| crystal | space group | system | functional | remark | electron band mass [m₀] |
|---|---|---|---|---|---|
| InAl2Se3 | C2/m, monoclinic | - | r2SCAN+D3(BJ) | doubtful | 0.32 |
| TaV3Se10 | Pm, monoclinic | - | r2SCAN+D3(BJ) | - | 1.22 |
| LiTaRuSi | F-43m, cubic | - | r2SCAN+SOC | - | 0.35 |
| CsInBr2 | C2/c, monoclinic | - | LAK | - | 0.67 |
| Bi3InSe6 | Cmc21 | - | PBEsol+D3(BJ) | - | 0.15 |
| HgIn2PbCl4 | C2/m, monoclinic | - | r2SCAN+SOC | doubtful | 0.46 |
| CaZnAsCl | R-3m, rhombohedral | two-dimensional crystal, 2 monolayers | HSE06+D3 | - | 0.11 |
| Cs2SnCl2At2 | I4/mmm, tetragonal | - | TM | - | 0.30 |
| BaAu2SnS4 | I222, orthorhombic | - | PBEsol | - | 0.40 |
| CdAt2 | R-3m, rhombohedral | two-dimensional crystal, 1L | r2SCAN+rVV10 | - | 0.40 |
| Cs2SnPbSe6 | P1, triclinic | - | r²SCAN | - | 0.60 |
| Ga2TeS | P-3m1, trigonal | - | rev-vdW-DF2 | - | 0.12 |
| Li2La4AgAuO4Se4 | I-42m, tetragonal | - | r²SCAN | - | 0.32 |
| Sr2Bi2O2Te3 | C2/m, monoclinic | - | r2SCAN+D4 | doubtful | 0.34 |
| AlMgZnSbO6 | R3, rhombohedral | - | TASK | - | 0.40 |
| Ga2CrAlO6 | R3 | - | PBEsol | - | 0.40 |
| Mg2Cd2SeTe3 | Amm2, orthorhombic | - | HSE06 | - | 0.16 |
| Ge2SnF8 | C2/m, monoclinic | two-dimensional crystal, 3 monolayers | HSE06 | - | 1.02 |
| AcZn2VN4 | I-42m, tetragonal | - | r²SCAN | - | 0.94 |
| LaYAl2O6 | Imm2, orthorhombic | - | r²SCAN | - | 0.77 |
| AgZnCdTlS4 | I-4, tetragonal | - | WC | - | 0.06 |
| CdGa2GeN4 | I-42m, tetragonal | - | PBEsol | - | 0.14 |
| Sr3Lu4O9 | R3, rhombohedral | - | r²SCAN | - | 0.42 |
| In5P4Sb | I-4 | - | PBEsol | - | 0.03 |